Simulation summary

When Ti2S (space group P-3m1, no. 164) is calculated with r2SCAN meta-GGA, the C13 is 98.62 GPa, the C33 is 223.8 GPa, the C44 is 76.31 GPa, the isotropic Poisson ratio (VRH) is 0.303, the longitudinal sound speed in the polycrystalline material is 6.962 km s⁻¹ and the polycrystalline transverse sound velocity is 3.699 km s⁻¹.